H_i in alpha-quartz SiO2 in #154 (charge 0, spin 1/2, about C2 symmetry, nucleus: O with 2 Si at 1.61 Å, 2.31 Å from the atom with the most spin, mean of 2 alike) was studied in HSE06 (remark: this charge is never the stable one), where its ¹⁷O A_iso equals -30.9 MHz, its ¹⁷O dipolar hyperfine coupling T (A∥ = a_iso + 2T) equals -4.44 MHz, its quadrupolar coupling constant χ of oxygen-17 equals -5.54 MHz, its η equals 0.14, its spin-up minus spin-down electron count in the atom's Voronoi cell equals 0.025 electrons and its s-orbital spin population in the atom's PAW sphere equals 0.004 electrons.
Y_Hf in monoclinic HfO2 (charge +1, spin 1, about C1 symmetry, nucleus: O with 2 Hf at 2.14 to 2.17 Å and 1 Y at 2.36 Å, with the most spin) was studied in r²SCAN on HSE06 geometries (remark: a lower, rearranged state exists; in a test radical the isotropic part was over 25% off the all-electron value), where its ¹⁷O A_iso equals -40.4 MHz and its ¹⁷O dipolar hyperfine coupling T (A∥ = a_iso + 2T) equals -51.5 MHz.